First-principles data

At the PBEsol ΔSCF on r2SCAN geometries level, the (v_{As} + v_{Ga}) complex in gallium(III) arsenide (charge 0, atom: As with 3 Ga at 2.41 to 2.44 Å, 2.2 Å from the defect) (remark: such values missed their lab check; one k-point can split like atoms by about 0.3 eV) shows an As 3d core-level shift (CLS) referenced to the ideal bulk crystal of -0.67 eV.